Computed values

With PBE, we obtain for the hexagonal Al1 Hf1(11-20) surface [P-6m2, no. 187] (t_film = 7.7 Å) an average nearest-neighbour interatomic distance of 2.849 Å, a distance between the top and bottom atomic planes of the slab of 5.912 Å and a minimum interatomic distance of 2.724 Å.